Calculated properties

When AgAu5Cu (Imm2) is calculated with r2SCAN, the ΔEf is -0.03 eV per atom.